We ran r²SCAN+rVV10 on a top Ga atom (originally bonded to 5 F) carrying 2 CH3 (the surface has 2 F fewer) on glassy GaF3 (1.39 nm² cell) (remark: a state may be metastable; one site of one small amorphous model) and found that its QTAIM charge of the Ga atom is 1.64 e, its total ligand charge by Bader partitioning is -0.55 e, its outward displacement of the Ga atom is 0.35 angstrom, its length of the shortest bond between Ga and a surface atom is 1.90 angstrom and its CN of Ga to the surface (remaining bonds, excluding ligands) is 2.